{"compound": "alpha-quartz silicon(IV) oxide", "space_group": "P3_221", "system": "Na_i defect, charge 0, spin 1/2, about C1 symmetry, nucleus: O with 2 Si at 1.60 to 1.61 Å, 3.73 Å from the atom with the most spin", "method": "r2SCAN on HSE06 geometries", "remark": "this charge is never the stable one", "e²qQ/h for ¹⁷O [MHz]": -5.27, "site spin magnetisation (Voronoi-cell integration) [electrons]": 0.027}
{"compound": "hafnium(IV) silicate", "space_group": "I4_1/amd", "system": "(N_O + H_i) complex, charge -1, spin 1/2, about C1 symmetry, nucleus: O with 1 Si at 1.61 Å and 2 Hf at 2.18 Å, 2.18 Å from the atom with the most spin", "method": "r2SCAN on HSE06 geometries", "remark": "this charge is never the stable one; the sign means little, as η is near 1", "e²qQ/h for ¹⁷O [MHz]": -2.52}
{"compound": "wurtzite zinc monoxide", "system": "(Ga_Zn + V_Zn) complex, charge +1, spin 1, about Cs symmetry, nucleus: O with 4 Zn at 1.95 to 1.99 Å, 3.02 Å from the atom with the most spin, mean of 2 alike", "method": "r2SCAN on HSE06 geometries", "e²qQ/h for ¹⁷O [MHz]": -0.74, "site spin magnetisation (Voronoi-cell integration) [electrons]": 0.048}
{"compound": "sapphire (aluminum(III) oxide)", "system": "Fe_i defect, charge 0, spin 1, about S6 symmetry, nucleus: O with 4 Al at 1.85 to 2.05 Å and 1 Fe at 2.13 Å, 2.13 Å from the atom with the most spin, mean of 6 alike", "method": "PBEsol on HSE06 geometries", "remark": "the sign means little, as η is near 1", "e²qQ/h for ¹⁷O [MHz]": 1.31}